First-principles data

bare Cu(111), SiH2I2 adsorbed on a full inhibitor layer of aniline (bound by aniline → C6H6N* + ½ H2; 5.4 per nm²), less one molecule per cell,, 1.48 nm² cell, gas at 10 Pa; transition-state theory on r²SCAN+rVV10 (remark: not checked against measurements; with estimated vibrations); common logarithm of the fraction of sites occupied by the intact molecule at equilibrium at 400 °C, disregarding reactions: -11.1
bare Ru(0001), tricarbonyl(trimethylenemethane)ruthenium adsorbed on a full inhibitor layer of C6H6 (bound by C6H6 → C6H6*; 2.5 per nm²), 1.57 nm² cell, gas at 10 Pa; transition-state theory on optB88-vdW//r²SCAN+rVV10 (remark: not checked against measurements; with estimated vibrations); common logarithm of the fraction of sites occupied by the intact molecule at equilibrium at 250 °C, disregarding reactions: -8.5
methylated amorphous SiO2 (a model of SiOCH), with 2.8 Si-CH3 and 1.4 OH per nm², RuO4 adsorbed on a full inhibitor layer of butanoic acid (bound by nPrCOOH + OH* → C4H7O2* + H2O; 0.7 per nm²), 1.45 nm² cell, gas at 10 Pa; transition-state theory on rev-vdW-DF2//r²SCAN+rVV10 (remark: not checked against measurements; one patch of a glass that a learned potential made; the slab may have a lower form; with estimated vibrations); common logarithm of the fraction of sites occupied by the intact molecule at equilibrium at 250 °C, disregarding reactions: -9.6
amorphous Si3N4 surface with 4.3 NH2 nm⁻² and 4.3 NH nm⁻², (cyclopentadienyl)tris(dimethylamido)hafnium adsorbed on a full inhibitor layer of pivalic acid (bound by tBuCOOH + NH2* → C5H9O2* + NH3; 3.4 per nm²), less one molecule per cell,, at a gas pressure of 10 Pa, in a 1.16 nm² simulation cell; transition-state theory on ωB97M-V//r²SCAN+rVV10 (remark: not checked against measurements; one patch of a glass that a learned potential made; the slab has a lower form; with estimated vibrations); common logarithm of the fraction of sites occupied by the intact molecule at equilibrium at 250 °C, disregarding reactions: -7.3